## clean Ru(0001) vs. hydroxylated m-ZrO2(-111) with 4.5 bridging OH/nm², initial uptake of tricarbonyl(trimethylenemethane)ruthenium after the inhibitor bis(dimethylamino)dimethylsilane (100 Pa; a full layer wherever it stays), 10 Pa precursor partial pressure
transition-state theory on r2SCAN+rVV10 (no better than guessing on published processes) results
remark: this method missed its lab check on sticking probabilities; first steps on ideal surfaces, not a film's selectivity; this approach missed its lab check on selectivity; uptake on Ru(0001) may be too high; uptake on ZrO2 may be too low
log10 of the Ru(0001)/ZrO2 uptake rate ratio at 150 °C: 43.5
log10 of the Ru(0001)/ZrO2 uptake rate ratio at 250 °C: 35.0